DFT results

compound	symmetry	method	free f ion's effective moment at 300 K [μB]
TbS$_{2}$	P4/nmm, no. 129	the free ion's multiplets	9.7
SmThN$_{2}$	R$\bar{3}$m, no. 166	the free ion's multiplets	1.6
SmMgAl4	F-43m	the free ion's multiplets	1.6
Nd$_{3}$Rh$_{2}$Ge$_{2}$	Pbcm, no. 57	the free ion's multiplets	3.7
Chevrel-phase NdMo$_{6}$Se$_{8}$	-	the free ion's multiplets	3.7